First-principles data

DFT-r2SCAN run on (110) Y4CN surface (space group Imma), Y4CN-terminated, with Y4CN beneath finished: surface formation energy = 0.97 J/m²
DFT-r2SCAN run on (001) Ba2CaO2F2 surface (space group I4/mmm), F-terminated, with Ba beneath finished: surface formation energy = 0.46 J/m²
DFT-r2SCAN run on (110) Sc3ZrCu4 surface (space group P4/mmm), Sc3ZrCu4-terminated, with Sc3ZrCu4 beneath finished: surface formation energy = 1.47 J/m²
DFT-r2SCAN run on (001) Hf2Te surface (space group C2/m), HfTe-terminated, with Te beneath finished: surface formation energy = 0.61 J/m²
DFT-r2SCAN run on (010) Rb2Ag(SCN)3 surface (space group P2_1/c), Rb-terminated, with N beneath finished: surface formation energy = 0.18 J/m²
r2SCAN+rVV10 run on (100) Rb2PuCl5 surface (space group Pnma), Cl-terminated, with Cl and 2 Rb beneath finished: surface formation energy = 0.29 J/m²
DFT-r2SCAN run on Ba2Cd(BO3)2 (space group C2/m), (11-2) surface, ending in O over O and Ba finished: surface formation energy = 0.60 J/m²
DFT-r2SCAN run on (110) BaNb2O6 surface (space group C222_1), NbO2-terminated, with BaNbO3 beneath finished: surface formation energy = 1.09 J/m²
DFT-r2SCAN run on (112) LaAg2Si2 surface (space group I4/mmm), Si-terminated, with LaAg2 beneath finished: surface formation energy = 1.15 J/m²
DFT-r2SCAN run on (110) Ag2CuAsS4 surface (space group I-4), terminated by a half layer of AgCu, with S beneath finished: surface formation energy = 0.41 J/m²
DFT-r2SCAN run on Y4Ag2GaAl (space group R-3m), (11-20) surface, ending in Y4Ag2GaAl over Y4Ag2GaAl finished: surface formation energy = 1.14 J/m²
DFT-r2SCAN run on (111) Y2ScCrS6 surface (space group P2_1/c), S-terminated, with 3 S beneath finished: surface formation energy = 0.84 J/m²
DFT-r2SCAN run on (001) K3Ag2F7 surface (space group Ccce), terminated by 2 F, with K3Ag2F3 beneath finished: surface formation energy = 0.29 J/m²
DFT-r2SCAN run on (001) Zn2OS surface (space group I-42d), terminated by a half layer of Zn, with OS beneath finished: surface formation energy = 0.99 J/m²
r2SCAN+rVV10 run on (0001) InSiTe surface (space group R-3m), Te-terminated, with In beneath finished: surface formation energy = 0.13 J/m²
DFT-r2SCAN run on YB3O6 (space group Ibam), (100) surface, ending in 2 O over B finished: surface formation energy = 0.71 J/m²
r2SCAN+rVV10 run on Sr3SbP (space group Pnma), (100) surface, ending in 2 Sr over Sb finished: surface formation energy = 0.68 J/m²
DFT-r2SCAN run on (010) Li7Ge2 surface (space group Cmmm), Ge-terminated, with Li beneath finished: surface formation energy = 0.76 J/m²
DFT-r2SCAN run on (100) CsDyMo2O8 surface (space group P2/c), terminated by a half layer of Cs, with O beneath finished: surface formation energy = 0.20 J/m²
DFT-r2SCAN run on (021) SrFe2OS2 surface (space group Pmmn), S-terminated, with FeO, S and Fe beneath finished: surface formation energy = 0.63 J/m²
DFT-r2SCAN run on (001) HoSe2 surface (space group P4/nmm), Se-terminated, with Ho beneath finished: surface formation energy = 0.53 J/m²
DFT-r2SCAN run on Tm2Mo2C3 (space group C2/m), (20-1) surface, ending in half a plane of C over Tm finished: surface formation energy = 2.28 J/m²
DFT-r2SCAN run on K2CrO4 (space group Pnma), (001) surface, ending in K over 2 O finished: surface formation energy = 0.27 J/m²
r2SCAN+rVV10 run on (101) PtPS4 surface (space group P-1), S-terminated, with S and 2 S beneath finished: surface formation energy = 0.14 J/m²
DFT-r2SCAN run on LaRhIn (space group P-62m), (10-10) surface, ending in La over Rh finished: surface formation energy = 1.06 J/m²
r2SCAN+U run on (010) Ba2CrO4 surface (space group P2_1/c), terminated by a half layer of Ba2O2, with Ba, pattern: 1 of 2 that end so beneath finished: surface formation energy = 0.71 J/m²
DFT-r2SCAN run on (01-12) beta-Ca3N2 surface, Ca-terminated, with N beneath finished: surface formation energy = 0.91 J/m²
DFT-r2SCAN run on (0001) SrPdWO6 surface (space group P312), terminated by a half layer of Sr, with 3 O beneath finished: surface formation energy = 0.89 J/m²
DFT-r2SCAN run on (131) Hf6C5N surface (space group C2/m), Hf6C5N-terminated, with Hf6C5N beneath finished: surface formation energy = 1.80 J/m²
r2SCAN+rVV10 run on (110) InTe-II surface, terminated by a half layer of InTe, with InTe beneath finished: surface formation energy = 0.48 J/m²
DFT-r2SCAN run on (110) Mg2ZnN2 surface (space group I4/mmm), Mg2ZnN2-terminated, with Mg2ZnN2 beneath finished: surface formation energy = 0.72 J/m²
DFT-r2SCAN run on (0001) YAg2Zn3 surface (space group P6/mmm), terminated by a half layer of Zn, with YAg2 beneath finished: surface formation energy = 1.28 J/m²